Computed values

[r2SCAN+rVV10] PbSnTe2 (space group No. 160), (01-18) surface, top layer Te, then Sn, from the bulk band edges: ionization energy = 4.55 eV
[DD-RSH-CAM] AgCuIn2S4 (space group No. 121), Cu_In (remark: further charges may be stable): transition level above valence band (0/-1) = 0.94 eV, transition level below conduction band (0/-1) = 0.57 eV
[r²SCAN] MoN4Ti3 (space group No. 221), (1 1 0) surface, top layer a half-occupied layer of Ti2N2, then TiMoN2: tensile surface stress averaged over directions = 4.3 N/m
[r2SCAN+rVV10] BaIr (space group No. 166): layer net moment = 0.57 μB per formula unit, layer thickness between outermost nuclei = 4.08 Å, layer strain when freed = 0.8 %, layer spacing in the crystal = 8.59 Å, shortest contact between layers = 5.03 Å
[r²SCAN] SrZnPdF6 (space group P312), (0001) surface, ending in half a plane of ZnPd over 3 F, from the bulk band edges: electron affinity = 4.46 eV
[r²SCAN] O7Sr2Ta2 (space group No. 63), (1 0 0) surface, top layer O7Sr2Ta2, then O7Sr2Ta2: computed gap at face = 1.93 eV
[HSE] CdCu2GeS3Se (space group No. 8), V_Cu: transition level above valence band (0/-1) = 0.07 eV, transition level below conduction band (0/-1) = 1.34 eV
[r2SCAN+rVV10 with HSE06 band edges] CdInSbTe (space group No. 160), O_Sb: unpaired electrons (charge +1) = 0.00, unpaired electrons (charge 0) = 1, unpaired electrons (charge -1) = 0.00